When ordered Pt2Ge0.5Si0.5 (P4mm) is calculated with PBEsol, the density of states within about 0.2 eV of the Fermi level is 0.201 states/eV per atom, the Drude plasma energy (mean over directions) is 3.105 eV, the Drude plasma energy (in the basal plane) is 3.336 eV, the Drude plasma energy (along c) is 2.581 eV, the resistivity times mean free path, ρλ (mean over directions) is 31.97 10⁻¹⁶ Ω m² and the resistivity times mean free path, ρλ (in the basal plane) is 26.67 10⁻¹⁶ Ω m².

We ran OFR2 on CuAl2-type iron digermanide (biaxially strained by +2.4% in the (110) plane) and found that its magnetic moment is 0.48 μB/atom.

We ran LDA on Pt3Rh (Pm-3m) (at 6 GPa) and found that its lowest optical phonon at the zone centre (negative if imaginary) is 141.9 cm⁻¹.

When the indium gallium aluminum phosphide In3Ga2AlP6 (P-4m2) (lattice fixed to that of In3Ga2AlAs6) is calculated with r²SCAN, the mean distance to the nearest neighbour is 2.516 Å and the mean distance from the P site to its 4 nearest neighbours is 2.551 Å.